First-principles data

Compound, System, Functional, Remark, Result
gaseous butylphosphonic acid (BuPO3H2), "O atom (bonded to H and P; one of 2 alike), gas phase, single molecule", r2SCAN ΔSCF on r2SCAN+rVV10 geometries, -, O 1s core-electron binding energy (CEBE) relative to vacuum after calibration to a single measured line 539.47 eV; shift in O 1s core ionisation energy relative to oxygen attached to 2 H in H2O gas -0.43 eV; O 1s initial-state shift vs. O bound to 2 H in H2O(g) 0.81 eV; final-state term of ΔBE(O 1s) vs. gas-phase H2O (reference O bonded to 2 H) -1.24 eV
non-crystalline SiO2 with 4.1 surface OH groups per square nanometer, "reaction Mo(cht)(CO)3 → Mo(cht)(CO)2* + CO (Mo(cht)(CO)3 = tricarbonyl(cycloheptatriene)molybdenum) at a full inhibitor layer of acetic acid (bound by AcOH + OH* → C2H3O2* + H2O; 3.4 per nm²), surface cell area 1.45 nm²", r2SCAN+rVV10, "not checked against measurements; a spectator ligand has slipped on or left its metal; a structure isn't fully relaxed; from a constrained structure, not a true saddle; one patch of a glass that a learned potential made; the slab has a lower form", "ETS − E(separated reactants) 1.58 eV; ΔE‡ (from the adsorbed state) 2.34 eV; shift of the transition-state energy by the inhibitor, inhibited less uninhibited surface, each at its best site 0.90 eV"
gas-phase reaction Hf(CH3)2Cp2 + Si(O)(OSiH3)2 → Hf(OSi(OSiH3)2(cyclo[CHCHCHCHCH]))(CH3)2Cp, "second reactant: a molecular model of a silanone, which is an Si=O; surface modeled: silica", ωB97X-D3(BJ), -, entropy of reaction at 298 K and 1 bar -169.5 J/(mol K); vibrational zero-point term in ΔrH -1.9 kJ mol⁻¹
gaseous AlH2(OiPr), name: dihydrido(isopropoxo)aluminium, binary-encounter-Bethe (BEB) theory on Hartree-Fock orbitals with an ωB97M-V threshold, not checked against measurements, total electron-impact ionization cross section at the peak 12.9 Å²; peak position of the electron-impact ionization cross section 74 eV
H_i in a-In-Ga-Zn-O (In:Ga:Zn = 1:4:1), "174-atom supercell, sample 4", HSE06 + transition-state theory with r2SCAN prefactors, "a learned potential made the glass; the activation energy is too high, to judge by measurements", "defect diffusivity at 100 °C in charge state +1, as log10(D in cm²/s) -22.8; defect diffusivity at 200 °C in charge state +1, as log10(D in cm²/s) -18.3; defect diffusivity at 300 °C in charge state +1, as log10(D in cm²/s) -15.4; defect diffusivity at 400 °C in charge state +1, as log10(D in cm²/s) -13.4"
amorphous Ga-Zn oxide (Ga:Zn = 1:5), "O atom (of a hydroxyl; neighbours Zn at 1.98 Å (which has 4 O), Zn at 2.02 Å (4 O), Zn at 2.06 Å (4 O); H at 0.970 Å; 0.97 Å from the defect) at interstitial H (charge -1; as a hydroxyl; nearest metals Zn at 2.5 Å, Zn at 2.5 Å, Zn at 2.6 Å, Zn at 2.6 Å and Zn at 3.1 Å)", LAK on r2SCAN geometries, "such values missed their lab check; a learned potential made the glass; metals trap two of the electrons, and in HSE06 such forms are almost never as stable as charge +1; includes a lasting rearrangement of the glass", C_Q (e²qQ/h) of ¹⁷O -7.03 MHz; ηQ 0.27
hydrogenated amorphous silicon carbide (SiC:H) with 42% H (modelled as Si40C44H60), "reaction Si-Si + H2 → Si-H + H-Si of one molecule with one Si-Si bond, at one 2.4 Å bond picked as typical, with the attacked Si bonded to 3 C and 1 Si, and the leaving Si to 1 H, 1 C and 2 Si at angles of 106°, 107° and 115° to the bond", PBE0-D3(BJ) on r2SCAN+rVV10 geometries, "barely checked against measurements; the glass is a bond-switching model; other bonds change too; probably about 0.2 eV too low, to judge by coupled cluster on molecules; the highest of 2 saddles; a higher saddle may lie on the way", saddle-point energy (isolated molecule + pristine glass taken as zero) 2.42 eV; ETS − E(lowest state of the molecule beside the bond) 2.56 eV
rutile TiO2 (112)[1-10] symmetric tilt grain boundary, -, DFT-HSE06, not checked against measurements; may depend on the cell's size, grain boundary energy 0.812 J m⁻²
4H-SiC, "substitutional Cl impurity at the C site (ClC), 4H polytype, charge 0, spin 1/2, on the hexagonal site of C, about Cs symmetry, nucleus: Cl with 3 Si at 2.20 to 2.51 Å, part of the defect, 2.51 Å from the atom with the most spin", DFT-HSE06, the isotropic part lacks core polarization; in a test radical the isotropic part was over 25% off the all-electron value, Fermi contact term for ³⁵Cl 42.3 MHz; A_aniso(³⁵Cl) (A∥ = A_iso + 2A_aniso) 2.23 MHz
"GaMe3 adsorbed on Si(100)-(2×1), with one F on each dimer atom", "coverage 0.85 per nm², reacted: split into GaC2H6 (on Si) and CH3 (on Si), 1 Ga-C bond opened", RPBE-D3//r2SCAN+rVV10, not checked against measurements; other products may be lower, reactive adsorption energy relative to the gas-phase molecule (negative = exothermic) -0.77 eV
gas-phase dissociation OPh⁻ → Ph + O⁻, parent molecule: phenoxyl radical, ωB97M-V//ωB97X-D3(BJ), not checked against measurements, dissociation energy (T = 0 K) 6.23 eV
B_Se in free-standing monolayer 2H-MoSe2, -, rev-vdW-DF2, "a lower bound, as the guest's own compounds aren't counted; not checked against measurements", "E_form (neutral, Mo-rich, α-B reservoir) 2.39 eV; E_form (neutral, Se-rich, α-B reservoir) 3.32 eV"
"monoclinic ZrO2(-111), hydroxylated (4.5 bridging OH per nm²)", "reaction C3H9Si* + H2O → C3H10OSi + H* at a full inhibitor layer of (dimethylamino)trimethylsilane (bound by SiMe3(NMe2) + H* → SiC3H9* + C2H7N; 3.0 per nm²), surface cell area 1.33 nm²", ωB97M-V//r2SCAN+rVV10, r2SCAN+rVV10 missed its lab check on layers' densities and losses; a lower path may exist, ΔE‡ (from the adsorbed state) 1.30 eV; ETS − E(separated reactants) 0.38 eV
bixbyite In2O3, "H-Zn pair (H_i–Zn_In), charge +1, spin 1/2, on the In site with 6 O at a mean 2.19 Å, about C1 symmetry, nucleus: In with 6 O at 2.12 to 2.27 Å, 2.27 Å from the atom with the most spin", r2SCAN on HSE06 geometries, -, quadrupolar coupling constant CQ of ¹¹⁵In 170 MHz; net unpaired spin inside the atomic Voronoi polyhedron -0.005 electrons
amorphous indium gallium zinc oxide with an atomic ratio of In:Ga:Zn = 4:2:3, "O atom (bonded to 2 In and 1 Ga at 1.92 to 2.14 Å), pristine, quenched model 2", HSE06 on r2SCAN geometries, such values missed their lab check; a learned potential made the glass, C_Q (e²qQ/h) of ¹⁷O 6.72 MHz
third intermediate in the aqueous cleavage of the Si-O bond of Si(OSiH3)2(OH)-OSiH3 (a cluster model of SiO2) by H3PO4 with H3O⁺, "3 further explicit waters, etchant at 1 mol/L, its parts already together, associative path; at this point: adduct", B3LYP-D4/C-PCM, -, distance between the central Si and the leaving O 1.999 Å
an isolated pair of neutral Kr and Xe atoms, "lowest electronic state found, head-on collision, by centre-of-mass energy", scalar-relativistic r2SCAN, this method missed its lab check on noble gases' repulsion below 80 eV, closest-approach distance at 1000 eV 0.696 Å; closest-approach distance at 3000 eV 0.4876 Å
elementary step CH3N(CH3)CHCHN(CH3)CH3* + * → CH3N(CH3)CHCN(CH3)CH3* + H* on Co(0001), -, harmonic transition-state theory on optB88-vdW//rev-vdW-DF2, the same calculation in rev-vdW-DF2 missed its lab check on barriers, "log10 kf(200 °C) in s⁻¹ 9.7; log10 kf(300 °C) in s⁻¹ 10.3; log10 kf(400 °C) in s⁻¹ 10.8; log10 of the site-normalized backward rate constant in s⁻¹ at unit coverages, 300 °C 6.8; log10 of the reaction probability per gas-surface collision at 300 °C 0.0"
amorphous InGaZnO4 (a-InGaZnO4), "Ga atom (bonded to 4 O; 3.22 Å from the defect) at interstitial H (charge -1; as a hydroxyl; nearest metals Zn at 2.3 Å, Ga at 2.3 Å, In at 2.6 Å, Ga at 2.7 Å and Ga at 3.2 Å)", DFT-r2SCAN, "such values missed their lab check; a learned potential made the glass; it may ionize in a larger cell; metals trap two of the electrons, and in HSE06 such forms are almost never as stable as charge +1; includes a lasting rearrangement of the glass", nuclear quadrupole coupling constant C_Q of ⁷¹Ga -16.9 MHz; ηQ 0.55
"the aqueous cleavage of the Si-Si bond of SiH2-Si on an edge of a ten-atom cage cut from silicon and capped with H, as on a (100) face (a cluster model of silicon) by F⁻", "3 further explicit waters, etchant at 1 mol/L, direct path with no adduct", ωB97M-V/SMD//B3LYP-D4, this method missed its lab check, "ΔG‡(25 °C, largest rise from reactants or any earlier minimum) 94.3 kJ mol⁻¹; log10 of the pseudo-first-order Eyring rate constant per bond in s⁻¹ at 25 °C and 1 mol/L etchant -3.7; dilute-limit log k at 25 °C (k = second-order Eyring rate constant per bond in M⁻¹ s⁻¹) -3.7"
the gas-phase dissociative ionization e⁻ + FeH(CO) → Fe(CO)⁺ + H + 2 e⁻, -, ωB97M-V//ωB97X-D3(BJ), not checked against measurements, thermochemical threshold at 0 K 9.58 eV
Ru substituting for one Si atom at a depth of 0.3 Å in Ni/Si-terminated NiSi(111), "lattice constants ordered b < a < c, ruthenium displaced from the site upon relaxation", rev-vdW-DF2, a host atom moved far off its site, Ru z-coordinate relative to the top atoms of the clean slab (positive towards vacuum) -0.66 Å; off-site relaxation distance of ruthenium 1.82 Å; Ru–Si nearest-neighbour distance 2.28 Å; Ru–Ni nearest-neighbour distance 2.40 Å; Bader charge of the ruthenium atom -0.65 e; max. host atom displacement 1.41 Å
gaseous NHBr⁺, "triplet, cation of: bromohydridonitrogen", r2SCAN-D4//ωB97X-D3(BJ), "the singlet is spin-contaminated, so the true gap may differ much; a ground state's spin is unsure", electronic energy difference (singlet minus triplet) 0.15 eV
clean (111) surface of copper, "HfCl4 adsorbed on a full inhibitor layer of hexanethiol (bound by HexSH → C6H13S* + ½ H2; 6.1 per nm²), surface cell area 1.48 nm²", rev-vdW-DF2//r2SCAN+rVV10, not checked against measurements, energy change on adsorption of the intact molecule (negative if bound) -0.25 eV